Simulation summary

## CaPdIn5 (space group P4/mmm), neutral Pd vacancy, 28-atom cell
r2SCAN meta-GGA results
average outward movement of the atoms coordinating the defect site: -0.091 Å
largest displacement magnitude among host-lattice atoms: 0.091 Å

## GaO₃V (space group Cmcm), (010) facet, 12.1 Å thin film
DFT (PBEsol) results
remark: not the ground state
net magnetic moment μ: 0.40 Bohr magnetons per atom